We ran HSE06 on r2SCAN geometries on a Ga atom (bonded to 5 O at 1.87 to 2.04 Å) in amorphous InGaZnO4 (defect-free, quenched sample 6) (remark: such values missed their lab check; a learned potential made the glass) and found that its C_Q(⁷¹Ga) is -7.4 MHz.